When H13 Th2 Ti4 in R3 is calculated with DFT-r2SCAN, the D_calc is 6.79 g cm⁻³, the energy above the lowest-energy combination of other phases is 38 meV atom⁻¹, the E_coh per atom is 3.73 eV/atom and the electronic density of states at the Fermi level N(E_F) is 0.28 per eV per atom. We ran DFT-r2SCAN on Cr2 K1 Mn2 O8 in Cm and found that its D_calc is 4.61 g cm⁻³, its energy above the lowest-energy combination of other phases is -30 meV atom⁻¹ and its E_coh per atom is 5.06 eV/atom.